## ZnGaInO4 (P2/m), Cr at the Ga position, Ga and Zn ordered in rows, charge +2, spin 1/2, about Cs symmetry, nucleus: Cr with 5 O at 1.63 to 2.15 Å, part of the defect and with the most spin
PBEsol on HSE06 geometries results
remark: not checked against measurements
quadrupole coupling eQVzz/h of ⁵³Cr: -26.0 MHz

## monoclinic HfO2 (P21/c), Cr on Hf's site, charge -1, spin 3/2, about C1 symmetry, nucleus: Cr with 6 O at 1.92 to 2.23 Å, part of the defect and with the most spin
DD-PBE0 on HSE06 geometries results
remark: not checked against measurements
quadrupole coupling eQVzz/h of ⁵³Cr: 5.14 MHz

## diamond cubic Si (Fd-3m), Al on Si's site next to interstitial Cr, charge 0, spin 5/2, about C3v symmetry, nucleus: Cr with 9 Si at 2.50 to 2.77 Å and 1 Al at 2.51 Å, part of the defect and with the most spin
r2SCAN on HSE06 geometries results
remark: not checked against measurements
quadrupole coupling eQVzz/h of ⁵³Cr: 1.87 MHz